Computed values

r2SCAN+D3(BJ) gives triclinic C7H5NS5 in P-1, #2 (-1.5% uniaxial strain along [100], other dimensions held) a mean nearest-neighbour (NN) spacing of 1.340 angstrom, a shortest S–neighbor distance in the first coordination shell of 1.351 angstrom and a longest S bond length in the first coordination shell of 1.698 angstrom.

DFT-HSE06 gives rhombohedral IrRhNi2Al4 in R-3m, #166 an atomic volume of 12.7 Å3/atom.

r2SCAN+rVV10 gives trigonal GeAs4STe6 in P-3m1, #164 (+1.5% biaxial strain in the (0001) plane) an ε⊥ (normal to the (0001) plane) of -1.711 %.

PBEsol+DMFT gives KMnBr6 in R-3 a largest screened d-shell local moment in the paramagnetic phase of 3.341 Bohr magnetons and a max. d-shell μ_inst of 3.559 Bohr magnetons.

DFT-PBEsol gives AgCd2AlSe4 in Cm (-1.5% uniaxial strain along [100]) an E(ε) − E(0) of 0.764 meV per atom and a uniaxial normal stress (compression negative) of -0.576 GPa.

As measured, unstrained SnO2 (P42/mnm) has a band gap of 3.54 eV. evGW@r2SCAN gives rutile SnO2 in P42/mnm (+2.25% shear strain between [110] and [001]) a calculated minimum direct energy gap of 3.610 eV.

AK13 predicts that triclinic C22H12N2O2S in P-1, #2 (remark: doubtful) has a CBM effective mass of 8.54 m0.

MACE-MPA-0 (machine-learned potential) predicts that trigonal AuAg2InSn4 in P-3m1, #164 (remark: without LO-TO splitting) has a top zone-centre optical mode of 140 1/cm.

Experimentally, unstrained MnCo2Ge (Fm-3m) has a saturation moment per atom of 1.28 μB. DFT (LDA) gives full-Heusler MnCo2Ge (-1.5% biaxial strain in the (001) plane) a magnetic moment per atom of 1.24 μ_B/atom.

PET-MAD-S 1.6 (machine-learned potential) gives monoclinic Mg2TlAl2 in P2/m, #10 (remark: without LO-TO splitting) a top zone-centre optical mode of 335 1/cm.

optB86b-vdW predicts that orthorhombic Mn2Au5Si in Pbam, #55 has a magnetic moment per atom of 1.05 μ_B/atom.

SG4 predicts that HgCdSTe in R3m (-2% biaxial strain in the (0001) plane) (remark: without LO-TO splitting) has a top zone-centre optical mode of 261 1/cm.

PBEsol+DMFT predicts that rhombohedral Ti2Se3 in R-3m, #166 has a largest screened d-shell local moment in the paramagnetic phase of 0.268 Bohr magnetons, a max. d-shell μ_inst of 1.584 Bohr magnetons and a mass enhancement m*/m of 1.308.

DFT-r2SCAN gives orthorhombic V2Pt3 in Immm, #71 (at 3 GPa) a lattice constant a of 2.700 angstrom, a unit cell dimension b of 3.813 angstrom, a c of 13.77 angstrom, a calculated density of 16.10 g/cm^3, a mean nearest-neighbour (NN) spacing of 2.655 angstrom and a shortest Pt–neighbor distance in the first coordination shell of 2.648 angstrom.

DFT-r2SCAN predicts that YAgSSe in P21 has a reciprocal of the direction-averaged inverse hole effective mass of 0.563 m0.

DFT-r2SCAN gives orthorhombic Sc2TaCo in Imm2, #44 a longest Co bond length in the first coordination shell of 2.867 angstrom.

DFT (LDA) predicts that orthorhombic Rh3PtAl4 in Pmmm, #47 (remark: doubtful: it includes the strain energy of another functional's geometry) has a ΔEf of -1.06 eV/atom.

PET-OMAD-S+D3(BJ) (machine-learned potential) gives cubic Mg2SnSe4 in Fd-3m, #227 (+1.6% biaxial strain in the (001) plane, other dimensions held) an E(ε) − E(0) of 4.855 meV per atom and an average in-plane normal stress (+ tensile, − compressive) of 1.988 GPa.

WC gives tetragonal HfOSe in P4/nmm, #129 (-0.75% biaxial strain in the (110) plane) a calculated band gap of 0.76 eV.

DFT-r2SCAN gives rhombohedral RbKSrCr2O8 in R3m, #160 (+4.5% biaxial strain in the (0001) plane, other dimensions held) a CBM effective mass of 3.17 m0.

rev-vdW-DF2 predicts that rhombohedral GeTiSe3 in R-3, #148 (at 4.5 GPa) has an atomic volume of 20.7 Å3/atom.

PET-MAD-S 1.6 (machine-learned potential) gives tetragonal BaInSiF in P4/nmm, #129 a frequency of the lowest Γ-point optical mode (negative values denote imaginary frequencies) of 54.05 1/cm.

MACE-MPA-0 (machine-learned potential) predicts that CaIn2S4 in I422 (remark: without LO-TO splitting) has a top zone-centre optical mode of 349 1/cm.

DFT-PBEsol gives monoclinic La4Bi3Te in P2/c, #13 (+0.5% biaxial strain in the (100) plane) an average DOS within approximately ±0.4 eV of the Fermi level of 0.366 states/eV per atom, an E(ε) − E(0) of 0.390 meV per atom and an average in-plane normal stress (+ tensile, − compressive) of 0.356 GPa.

DFT-HSE06 gives monoclinic Mg4Zn3CdSe8 in C2, #5 a calculated band gap of 2.84 eV.

MACE-MPA-0 (machine-learned potential) gives Y3Se2S2 in C2/m a shear modulus (VRH average) of 21.34 GPa, a VRH-averaged elastic modulus E of 56.20 GPa, a Hill-averaged Poisson ratio of 0.317, a longitudinal acoustic velocity (polycrystalline average) of 4.315 km s⁻¹, an isotropic aggregate VS of 2.234 km s⁻¹ and a Debye temperature from elastic wave velocities of 247.8 K.

DFT-r2SCAN predicts that cubic TiPdNiGa in F-43m, #216 has an elastic modulus C44 of 69.07 GPa and a Hill-averaged Poisson ratio of 0.416.

DFT-HSE06 predicts that InZnSb in R3m (remark: doubtful: it includes the strain energy of another functional's geometry) has a ΔEf of 0.05 eV/atom.

DFT-r2SCAN predicts that CuInTe2 in Pmn21 (+3% biaxial strain in the (001) plane, other dimensions held) has an E(ε) − E(0) of 16.26 meV per atom and an average in-plane normal stress (+ tensile, − compressive) of 2.652 GPa.

DFT-PBEsol gives tetragonal FePt4PdAs in P4/mmm, #123 (on the lattice of FePt4PdP) a magnetic moment per atom of 0.00 μ_B/atom.

MACE-MPA-0 (machine-learned potential) predicts that rhombohedral Rh4CoSi2 in R-3m, #166 has an elastic modulus C44 of 95.46 GPa, a Hill-averaged Poisson ratio of 0.342, a longitudinal acoustic velocity (polycrystalline average) of 5.997 km s⁻¹, an isotropic aggregate VS of 2.941 km s⁻¹ and a Debye temperature from elastic wave velocities of 411.4 K.

TM gives O1-NiO2 in P-3m1 (+1.12% shear strain between [11-20] and [1-100]) a calculated minimum direct energy gap of 1.408 eV.